- Cd3Mg3S5Te (P3m1): r²SCAN+D4 mean electron effective mass 0.21 electron masses
- HgLi$_{2}$S$_{2}$Se$_{2}$Si (C2): r2SCAN mean electron effective mass 0.22 electron masses
- tetragonal perovskite O$_{3}$SnSr: PBEsol formation energy -2.31 eV per atom
- ordered In$_{0.2}$Al$_{0.8}$P$_{0.2}$As$_{0.8}$ (R3m): PBEsol+D3(BJ) (remark: doubtful: it includes the strain energy of another functional's geometry) formation energy -0.34 eV per atom
- CaIrSn (P4/nmm), +3% biaxial strain in the (001) plane: HSE06 volume 24.0 Å³ per atom
- Mo$_{2}$V (Cmcm): r2SCAN density 9.079 g/cm³, mean distance to the nearest neighbour 2.665 Å, lattice constant a 4.358 Å, lattice constant b 13.14 Å, lattice constant c 3.102 Å, mean distance from the V site to its 8 nearest neighbours 2.676 Å
- S$_{2}$Te$_{4}$Ti$_{3}$ (P3m1), at 2 GPa: rVV10 volume 24.0 Å³ per atom
- BiBr$_{4}$HgSnTl (Cm): WC calculated band gap 0.75 eV
- La6MoO12 (R-3): PET-OMAD-S (machine-learned potential) volume 16.2 Å³ per atom
- Al$_{2}$NiPt (I$\bar{4}$m2): rVV10 calculated band gap 0.00 eV
- MoPd$_{4}$ (R$\bar{3}$m), -0.75% biaxial strain in the (0001) plane: MEAM (force field) energy relative to the unstrained cell 1.519 meV/atom, mean in-plane stress, positive in tension -2.220 GPa
- CuSbSe (Pnma): PET-OMAD-S (machine-learned potential) bulk modulus 56 GPa